Crystal & Symmetry & Case & Functional & Remark & Result \\
\hline
HfZrO4 & Pc & Fe on Hf's site, net spin 5 μB at charge +1 and 6 μB at charge 0 & r2SCAN & the same atoms are lower as another defect; the spin is unsure; a lower electronic state was found; such values missed their lab check & effective phonon energy (charge +1, along the +1/0 configuration coordinate) 30 meV; relaxation energy (charge 0, from the geometry of charge +1) 1.16 eV; Huang Rhys factor (charge 0, from the geometry of charge +1) 34; effective phonon energy (charge 0, along the +1/0 configuration coordinate) 29 meV; emission width at 0 K (electron capture at charge +1) 0.56 eV \\
rhombohedral lanthanum aluminum oxide & R-3c, no. 167 & N(O) center, total spin moment of 1 μB in the +4 charge state and 0 μB in the +3 charge state & r2SCAN & it has rearranged away from the named sites; one charge would lose its carrier to a band; such values missed their lab check & effective phonon energy (charge +4, along the +4/+3 configuration coordinate) 29 meV; relaxation energy (charge +3, from the geometry of charge +4) 1.31 eV; Huang Rhys factor (charge +3, from the geometry of charge +4) 33; effective phonon energy (charge +3, along the +4/+3 configuration coordinate) 34 meV; emission width at 0 K (electron capture at charge +4) 0.59 eV \\
rock-salt magnesia & - & Hg(Mg) center, total spin moment of 2 μB in the +2 charge state and 1 μB in the +1 charge state & r2SCAN & one charge would lose its carrier to a band; such values missed their lab check & effective phonon energy (charge +2, along the +2/+1 configuration coordinate) 54 meV; relaxation energy (charge +1, from the geometry of charge +2) 0.89 eV; Huang Rhys factor (charge +1, from the geometry of charge +2) 12; effective phonon energy (charge +1, along the +2/+1 configuration coordinate) 61 meV \\
B4 zinc(II) oxide & - & N(O)-H(i) pair, net magnetization 1 μB (q = +1), 0 μB (q = 0), metastable geometry for q = +1 & DD-r2SCAN & one vibration describes it poorly; such values missed their lab check & effective phonon energy (charge +1, along the +1/0 configuration coordinate) 32 meV; Huang Rhys factor (charge 0, from the geometry of charge +1) 35; effective phonon energy (charge 0, along the +1/0 configuration coordinate) 36 meV; emission width at 0 K (electron capture at charge +1) 0.34 eV \\
low quartz (silicon dioxide) & - & Al(Si)-F(i) pair, total spin moment of 1 μB in the +1 charge state and 0 μB in the 0 charge state & r2SCAN & the same atoms are lower as another defect; one charge would lose its carrier to a band; depends on the cell's size; such values missed their lab check & effective phonon energy (charge +1, along the +1/0 configuration coordinate) 23 meV; relaxation energy (charge 0, from the geometry of charge +1) 0.47 eV; Huang Rhys factor (charge 0, from the geometry of charge +1) 7.1; effective phonon energy (charge 0, along the +1/0 configuration coordinate) 32 meV; emission width at 0 K (electron capture at charge +1) 0.51 eV \\
zinc-blende gallium(III) arsenide & F-43m, no. 216 & As(Ga)-v(Ga) pair, total spin moment of 2 μB in the +1 charge state and 1 μB in the 0 charge state & DD-r2SCAN & the same atoms are lower as another defect; the spin is unsure; such values missed their lab check & effective phonon energy (charge +1, along the +1/0 configuration coordinate) 10 meV; relaxation energy (charge 0, from the geometry of charge +1) 0.15 eV; Huang Rhys factor (charge 0, from the geometry of charge +1) 11; effective phonon energy (charge 0, along the +1/0 configuration coordinate) 12 meV \\
zircon (ZrSiO4) & - & La(Zr) center, total spin moment of 2 μB in the +1 charge state and 1 μB in the 0 charge state & HSE06 & such values missed their lab check & effective phonon energy (charge +1, along the +1/0 configuration coordinate) 33 meV; relaxation energy (charge 0, from the geometry of charge +1) 1.25 eV; Huang Rhys factor (charge 0, from the geometry of charge +1) 26; effective phonon energy (charge 0, along the +1/0 configuration coordinate) 42 meV; emission width at 0 K (electron capture at charge +1) 0.67 eV \\
zircon-type hafnium orthosilicate & - & Sn(Hf) center, total spin moment of 1 μB in the +1 charge state and 0 μB in the 0 charge state & HSE06 & such values missed their lab check & effective phonon energy (charge +1, along the +1/0 configuration coordinate) 28 meV; relaxation energy (charge 0, from the geometry of charge +1) 1.62 eV; Huang Rhys factor (charge 0, from the geometry of charge +1) 43; effective phonon energy (charge 0, along the +1/0 configuration coordinate) 33 meV; emission width at 0 K (electron capture at charge +1) 0.64 eV \\